First-principles data

Calculations on magnesium substituting for gallium adjacent to oxygen substituting for arsenic in zincblende gallium monoarsenide (charge 0, atom: Mg with 1 O at 2.00 Å and 3 As at 2.60 to 2.64 Å, part of the defect) with r2SCAN ΔSCF (remark: such values missed their lab check, which had only other elements; one k-point can split like atoms by about 0.3 eV; the frozen core may make Mg's shifts 10 to 20% too large) yield a Mg 2p binding energy minus that of magnesium substituting for gallium in charge state -1 of 1.08 eV, an initial-state contribution to the Mg 2p core-level shift relative to substitutional Mg on the Ga site in charge state -1 of 0.83 eV and a final-state contribution to the Mg 2p core-level shift relative to Mg on the Ga site in charge state -1 of 0.25 eV.
With r2SCAN ΔSCF, we obtain for aluminum substituting for titanium adjacent to magnesium substituting for titanium in tetragonal strontium titanium trioxide (charge -1, atom: Mg with 5 O at 1.97 to 2.02 Å, part of the defect) (remark: such values missed their lab check, which had only other elements; the frozen core may make Mg's shifts 10 to 20% too large) a Mg 2p binding energy minus that of magnesium substituting for titanium in charge state -2 of 0.46 eV, an initial-state contribution to the Mg 2p core-level shift relative to substitutional Mg on the Ti site in charge state -2 of 0.45 eV and a final-state contribution to the Mg 2p core-level shift relative to Mg on the Ti site in charge state -2 of 0.01 eV.
Calculations on magnesium substituting for scandium adjacent to nitrogen substituting for oxygen in cubic scandium sesquioxide (charge 0, on the Sc site with 6 O at 2.08 to 2.16 Å, atom: Mg with 5 O at 1.97 to 2.14 Å, part of the defect) with HSE06 ΔSCF on r2SCAN geometries (remark: such values missed their lab check, which had only other elements; the frozen core may make Mg's shifts 10 to 20% too large) yield a Mg 2p binding energy minus that of magnesium substituting for scandium in charge state -1 of 0.23 eV.
Calculations on a substitutional germanium impurity adjacent to a substitutional magnesium impurity in diamond (carbon) (charge 0, atom: Mg with 9 C at 1.83 to 2.12 Å and 1 Ge at 2.22 Å, part of the defect) with r2SCAN ΔSCF (remark: such values missed their lab check, which had only other elements; one k-point can split like atoms by about 0.3 eV; the frozen core may make Mg's shifts 10 to 20% too large) yield a Mg 2p binding energy minus that of magnesium substituting for carbon in charge state -2 of 4.71 eV, an initial-state contribution to the Mg 2p core-level shift relative to substitutional Mg on the C site in charge state -2 of 4.60 eV and a final-state contribution to the Mg 2p core-level shift relative to Mg on the C site in charge state -2 of 0.11 eV.